DFT results

When a single Fe adatom at a type-A step edge (square microfacet) of Re(0001) is calculated with r2SCAN+rVV10, the closest Re contact distance at the base of the step is 2.48 Å, the Bader charge at the foot of the step is 0.24 e and the absolute value of the Hirshfeld magnetic moment at the step's foot is 2.94 Bohr magnetons.